Computed values

1. potassium palladium phosphide K₂PdP₂ (space group Cmcm): r²SCAN, of the electrons alone, at long wavelengths n_max − n_min 0.907, optical refractive index 2.617
2. niobium molybdenum boride NbMoB₄ (space group Immm): r2SCAN total magnetic moment per atom 0.00 Bohr magnetons per atom
3. zirconium vanadium hydride ZrV₂H₃ (space group R3̄m): r2SCAN ω_max(Γ) without LO-TO splitting 1589 cm^-1, lowest optical phonon frequency 150 cm^-1, vibrational frequency of hydrogen moving in phase with its own copies 1363 cm^-1
4. intermetallic LiPt₂Hg (space group P4/mmm): phonons alone in r²SCAN, at 300 K electron λ_mfp (300 K, r2SCAN) 13.7 nm